With r2SCAN+rVV10, we obtain for SbPbF7 in P-1 (at 1 GPa) a longest distance from Sb to its first shell of neighbours of 1.901 Å and a change in volume of -2.326 %.
Calculations on In6NSb2PAs2 in Cm (+1.2% biaxial strain in the (001) plane) with r²SCAN yield a longest distance from Sb to its first shell of neighbours of 2.926 Å and a strain normal to the (001) plane of -1.250 %.
Calculations on ordered Al0.5In0.5B4P3Sb2 in #6 (uniaxial [010] strain of +2%) with HSE06 yield a longest distance from Sb to its first shell of neighbours of 2.257 Å and a mean transverse strain of -0.315 %.
With r²SCAN, we obtain for Cu6BiSbSe8 in Amm2 (+2.4% biaxial strain in the (001) plane) a longest distance from Sb to its first shell of neighbours of 2.707 Å and a strain normal to the (001) plane of -3.540 %.